First-principles data

| compound | symmetry | case | method | remark | result |
|---|---|---|---|---|---|
| Ba2Ni3O8 | C2/m, No. 12 | p-type transport | r2SCAN+U+SOC | The undoped crystal's own electrons and holes change the coefficient by 10 μV/K or more up to 10¹⁸ per cm³ at 600 K and up to 10¹⁹ at 900 K, and the second set's often at heavier doping and lower temperature too. Those values hang on the gap, and on giving electrons and holes the same relaxation time. HSE06 gives these bands a gap of 2.23 eV | S at carrier concentration 1e+18 cm⁻³ and T = 900 K 28 uV/K; S at carrier concentration 1e+19 cm⁻³ and T = 900 K 392 uV/K; S at carrier concentration 1e+20 cm⁻³ and T = 900 K 399 uV/K; S at carrier concentration 1e+21 cm⁻³ and T = 900 K 204 uV/K |
| 2-manganese tetraphosphide | - | negative charge carriers (e⁻) | r2SCAN+SOC | The undoped crystal's own electrons and holes change the coefficient by 10 μV/K or more up to 10¹⁸ per cm³ at 600 K and up to 10¹⁹ at 900 K, and the second set's often at heavier doping and lower temperature too. Those values hang on the gap, and on giving electrons and holes the same relaxation time. r2SCAN usually makes a gap too narrow. HSE06 gives these bands a gap of 1.52 eV | S at carrier concentration 1e+18 cm⁻³ and T = 900 K -70 uV/K; S at carrier concentration 1e+19 cm⁻³ and T = 900 K -278 uV/K; S at carrier concentration 1e+20 cm⁻³ and T = 900 K -373 uV/K; S at carrier concentration 1e+21 cm⁻³ and T = 900 K -193 uV/K |
| CdZnSn2As4 | I-4 | electrons | r2SCAN+SOC | The undoped crystal's own electrons and holes change the coefficient by 10 μV/K or more up to 10¹⁸ per cm³ at 600 K and up to 10¹⁸ at 900 K, and the second set's often at heavier doping and lower temperature too. Those values hang on the gap, and on giving electrons and holes the same relaxation time. r2SCAN usually makes a gap too narrow. HSE06 gives these bands a gap of 0.45 eV | S at carrier concentration 1e+18 cm⁻³ and T = 900 K -81 uV/K; S at carrier concentration 1e+19 cm⁻³ and T = 900 K -103 uV/K |
| pyrochlore terbium titanate | - | negative charge carriers (e⁻) | r2SCAN+SOC | - | S at carrier concentration 1e+18 cm⁻³ and T = 900 K -822 uV/K; S at carrier concentration 1e+19 cm⁻³ and T = 900 K -624 uV/K; S at carrier concentration 1e+20 cm⁻³ and T = 900 K -428 uV/K; S at carrier concentration 1e+21 cm⁻³ and T = 900 K -244 uV/K |
| RbClO4 | Pnma | electrons | r2SCAN+SOC | - | S at carrier concentration 1e+18 cm⁻³ and T = 900 K -565 uV/K; S at carrier concentration 1e+19 cm⁻³ and T = 900 K -368 uV/K; S at carrier concentration 1e+20 cm⁻³ and T = 900 K -181 uV/K |
| AISe (AgInSe2) | R-3m, No. 166 | negative charge carriers (e⁻) | r2SCAN+SOC | The undoped crystal's own electrons and holes change the coefficient by 10 μV/K or more up to 10²⁰ per cm³ at 300 K, up to 10²⁰ at 600 K and up to 10²⁰ at 900 K, and the second set's often at heavier doping and lower temperature too. Those values, of which some even have their sign reversed, hang on the overlap, and on giving electrons and holes the same relaxation time. r2SCAN can close a real gap. HSE06 gives these bands a gap of 0.15 eV | S at carrier concentration 1e+18 cm⁻³ and T = 900 K 34 uV/K; S at carrier concentration 1e+19 cm⁻³ and T = 900 K 33 uV/K; S at carrier concentration 1e+20 cm⁻³ and T = 900 K 18 uV/K; S at carrier concentration 1e+21 cm⁻³ and T = 900 K -53 uV/K |
| As2CaCd2 | P-3m1, No. 164 | negative charge carriers (e⁻) | r2SCAN+SOC | The undoped crystal's own electrons and holes change the coefficient by 10 μV/K or more up to 10¹⁸ per cm³ at 900 K, and the second set's often at heavier doping and lower temperature too. Those values hang on the gap, and on giving electrons and holes the same relaxation time. r2SCAN usually makes a gap too narrow. HSE06 gives these bands a gap of 0.87 eV | S at carrier concentration 1e+18 cm⁻³ and T = 900 K -400 uV/K; S at carrier concentration 1e+19 cm⁻³ and T = 900 K -251 uV/K; S at carrier concentration 1e+20 cm⁻³ and T = 900 K -131 uV/K |
| La3N2Sb | Pmmn, No. 59 | negative charge carriers (e⁻) | r2SCAN+SOC | The undoped crystal's own electrons and holes change the coefficient by 10 μV/K or more up to 10¹⁸ per cm³ at 300 K, up to 10¹⁹ at 600 K and up to 10²⁰ at 900 K, and the second set's often at heavier doping and lower temperature too. Those values, of which some even have their sign reversed, hang on the gap, and on giving electrons and holes the same relaxation time. r2SCAN usually makes a gap too narrow. HSE06 gives these bands a gap of 0.25 eV | S at carrier concentration 1e+18 cm⁻³ and T = 900 K 17 uV/K; S at carrier concentration 1e+19 cm⁻³ and T = 900 K -37 uV/K; S at carrier concentration 1e+20 cm⁻³ and T = 900 K -139 uV/K |
| O3SrZn2 | Immm, No. 71 | p-type transport | r2SCAN+SOC | - | S at carrier concentration 1e+18 cm⁻³ and T = 900 K 764 uV/K; S at carrier concentration 1e+19 cm⁻³ and T = 900 K 566 uV/K; S at carrier concentration 1e+20 cm⁻³ and T = 900 K 368 uV/K; S at carrier concentration 1e+21 cm⁻³ and T = 900 K 173 uV/K |
| yttrium sulfofluoride (YSF) | P63/mmc, No. 194 | p-type transport | r2SCAN+SOC | - | S at carrier concentration 1e+18 cm⁻³ and T = 900 K 694 uV/K; S at carrier concentration 1e+19 cm⁻³ and T = 900 K 497 uV/K; S at carrier concentration 1e+20 cm⁻³ and T = 900 K 302 uV/K; S at carrier concentration 1e+21 cm⁻³ and T = 900 K 125 uV/K |
| Pb2O3 | P21/c | electrons | r2SCAN+SOC | - | S at carrier concentration 1e+18 cm⁻³ and T = 900 K -709 uV/K; S at carrier concentration 1e+19 cm⁻³ and T = 900 K -519 uV/K; S at carrier concentration 1e+20 cm⁻³ and T = 900 K -320 uV/K; S at carrier concentration 1e+21 cm⁻³ and T = 900 K -123 uV/K |
| Ba4InNbO8 | Cmmm, No. 65 | negative charge carriers (e⁻) | r2SCAN+SOC | - | S at carrier concentration 1e+18 cm⁻³ and T = 900 K -731 uV/K; S at carrier concentration 1e+19 cm⁻³ and T = 900 K -533 uV/K; S at carrier concentration 1e+20 cm⁻³ and T = 900 K -338 uV/K; S at carrier concentration 1e+21 cm⁻³ and T = 900 K -164 uV/K |
| lithium yttrium double molybdate (LiYMo2O8) | P-1, No. 2 | p-type transport | HSE06+SOC | The holes are so heavy that they may hop rather than move in bands, which the calculation assumes | S at carrier concentration 1e+18 cm⁻³ and T = 900 K 839 uV/K; S at carrier concentration 1e+19 cm⁻³ and T = 900 K 641 uV/K; S at carrier concentration 1e+20 cm⁻³ and T = 900 K 442 uV/K; S at carrier concentration 1e+21 cm⁻³ and T = 900 K 243 uV/K |
| 1T-TiSe2 | P-3m1 | electrons | HSE06+SOC | - | S at carrier concentration 1e+18 cm⁻³ and T = 900 K -16 uV/K; S at carrier concentration 1e+19 cm⁻³ and T = 900 K -18 uV/K; S at carrier concentration 1e+20 cm⁻³ and T = 900 K -34 uV/K; S at carrier concentration 1e+21 cm⁻³ and T = 900 K -96 uV/K |
| GeSb2Se4 | R3m, No. 160 | p-type transport | r2SCAN+SOC | The undoped crystal's own electrons and holes change the coefficient by 10 μV/K or more up to 10¹⁹ per cm³ at 300 K, up to 10²⁰ at 600 K and up to 10²⁰ at 900 K, and the second set's often at heavier doping and lower temperature too. Those values, of which some even have their sign reversed, hang on the gap, and on giving electrons and holes the same relaxation time. r2SCAN usually makes a gap too narrow. HSE06 gives these bands a gap of 0.08 eV | S at carrier concentration 1e+18 cm⁻³ and T = 900 K -2 uV/K; S at carrier concentration 1e+19 cm⁻³ and T = 900 K 17 uV/K; S at carrier concentration 1e+20 cm⁻³ and T = 900 K 122 uV/K; S at carrier concentration 1e+21 cm⁻³ and T = 900 K 73 uV/K |
| ordered Mg0.125Cd0.875Te | F-43m, No. 216 | p-type transport | HSE06+SOC | - | S at carrier concentration 1e+18 cm⁻³ and T = 900 K 624 uV/K; S at carrier concentration 1e+19 cm⁻³ and T = 900 K 426 uV/K; S at carrier concentration 1e+20 cm⁻³ and T = 900 K 235 uV/K; S at carrier concentration 1e+21 cm⁻³ and T = 900 K 83 uV/K |